Simulation summary

formula	symmetry	system	theory	result	experiment
AlRu7	P-6m2, hexagonal	-	BLYP	electronic density of states near the Fermi level (within about 0.2 eV) 0.797 states/eV per atom	-
β-tantalum heminitride	-	-	LDA	electronic density of states near the Fermi level (within about 0.2 eV) 0.332 states/eV per atom	-
AsAu	P4/nmm, tetragonal	in the InAs lattice	rVV10	electronic density of states near the Fermi level (within about 0.2 eV) 0.823 states/eV per atom; average v_F 4.486 10⁵ m/s	-
Ga2GeRu2	P-3m1, trigonal	-	HISS	electronic density of states near the Fermi level (within about 0.2 eV) 0.368 states/eV per atom	-
AgBaSn	P-6m2, hexagonal	-	AM05	electronic density of states near the Fermi level (within about 0.2 eV) 0.525 states/eV per atom; average v_F 4.676 10⁵ m/s	-
NbW3CN3	Amm2	-	optPBE-vdW	electronic density of states near the Fermi level (within about 0.2 eV) 0.382 states/eV per atom	-
V2W	I4/mmm, tetragonal	in the Ta2W lattice	r2SCAN+SOC	electronic density of states near the Fermi level (within about 0.2 eV) 1.484 states/eV per atom; average v_F 2.884 10⁵ m/s	-
L12 FePd3	-	-	PBEsol	electronic density of states near the Fermi level (within about 0.2 eV) 0.921 states/eV per atom; average v_F 2.957 10⁵ m/s; spin polarization around the Fermi energy -48.79 %; largest local magnetic moment (spin contribution) 3.329 μ_B	ordered moment = 3 μB (Cu3Au (L1_2) type, ordered, for Fe, extrapolated to 0 K, neutron diffraction and magnetization)
MoRhTa6	Cmmm, orthorhombic	in the V6MoRh lattice	LDA (VWN)	electronic density of states near the Fermi level (within about 0.2 eV) 0.445 states/eV per atom	-
CoMoRu4	R3, rhombohedral	-0.8% biaxial strain parallel to (0001)	PBEsol	electronic density of states near the Fermi level (within about 0.2 eV) 1.186 states/eV per atom; energy relative to the unstrained structure 3.287 meV atom⁻¹; average in-plane stress (tensile positive) -5.161 GPa	-
MgLaGe2	P4/mmm	-	HSE06	electronic density of states near the Fermi level (within about 0.2 eV) 0.466 states/eV per atom; average v_F 6.686 10⁵ m/s; Hill-averaged shear modulus G_H 37.64 GPa; VRH-averaged elastic modulus E 94.19 GPa; C11 98.22 GPa; C12 38.48 GPa	-
Br2I4MoRb2	I4/mmm, tetragonal	-	r2SCAN+rVV10	electronic density of states near the Fermi level (within about 0.2 eV) 0.460 states/eV per atom; spin polarization around the Fermi energy 99.44 %; largest local magnetic moment (spin contribution) 1.709 μ_B	-
Sn2Ge5C	Cmm2	-	HSE06	electronic density of states near the Fermi level (within about 0.2 eV) 0.068 states/eV per atom	-
GeSc2Te	R3m, rhombohedral	-	PBEsol	electronic density of states near the Fermi level (within about 0.2 eV) 0.299 states/eV per atom; average v_F 4.106 10⁵ m/s; Hill-averaged shear modulus G_H 35.47 GPa; VRH-averaged elastic modulus E 91.55 GPa; C11 111.6 GPa; C12 46.85 GPa	-
B2Co3Y	P6/mmm, hexagonal	under 15 GPa pressure	HSEsol	electronic density of states near the Fermi level (within about 0.2 eV) 0.290 states/eV per atom	-
Ta3Nb5Pt2	Amm2	+2.4% shear strain between [010] and [100]	LDA	electronic density of states near the Fermi level (within about 0.2 eV) 1.081 states/eV per atom	-
FeB-type hafnium monosilicide	-	biaxially strained by +1.5% in the (100) plane, cell otherwise fixed	LAK	electronic density of states near the Fermi level (within about 0.2 eV) 0.202 states/eV per atom	-
Fe2MnSi	Fm-3m, cubic	under uniaxial strain of -1.5% in the [001] direction	HSE06	electronic density of states near the Fermi level (within about 0.2 eV) 0.390 states/eV per atom; spin polarization around the Fermi energy -40.58 %; largest local magnetic moment (spin contribution) 3.984 μ_B	-
AlCr2Mn3	P4/mmm, tetragonal	under 10 GPa pressure	WC	electronic density of states near the Fermi level (within about 0.2 eV) 0.659 states/eV per atom	-
Ga2AlPSb2	P3m1	-1.5% uniaxial strain along [1-100]	PBEsol	electronic density of states near the Fermi level (within about 0.2 eV) 0.043 states/eV per atom; energy relative to the unstrained structure 1.509 meV atom⁻¹; applied uniaxial stress (σ > 0 for tension) -1.266 GPa	-
NbW3	P4/mmm	-	HISS	electronic density of states near the Fermi level (within about 0.2 eV) 0.271 states/eV per atom; average v_F 8.906 10⁵ m/s; Hill-averaged shear modulus G_H 129.8 GPa; VRH-averaged elastic modulus E 341.2 GPa; C11 471.0 GPa; C12 257.4 GPa	-
CuRh2Ta	P4/mmm, tetragonal	-	HSE06	electronic density of states near the Fermi level (within about 0.2 eV) 0.125 states/eV per atom	-
GePdTi	P-62m, hexagonal	-	HSE03	electronic density of states near the Fermi level (within about 0.2 eV) 0.272 states/eV per atom	-
Ge2NiRuSr	I-4m2, tetragonal	biaxially strained by +3% in the (001) plane, cell otherwise fixed	r2SCAN+rVV10	electronic density of states near the Fermi level (within about 0.2 eV) 0.454 states/eV per atom; energy relative to the unstrained structure 24.96 meV atom⁻¹; average in-plane stress (tensile positive) 6.579 GPa	-